{"formula": "amorphous InGaZnO4 quenched at 3 K/ps", "case": "Zn atom (bonded to 4 O; 2.29 Å from the defect) at interstitial H (charge -1; as a hydroxyl; nearest metals Zn at 2.3 Å, Zn at 2.5 Å, In at 2.6 Å, In at 2.6 Å and Ga at 3.0 Å)", "xc": "r²SCAN", "remark": "such values missed their lab check; a learned potential made the glass; it may ionize in a larger cell; metals trap two of the electrons, and in HSE06 such forms are almost never as stable as charge +1", "⁶⁷Zn quadrupolar coupling constant C_Q [MHz]": 20.9, "quadrupolar asymmetry": 0.56}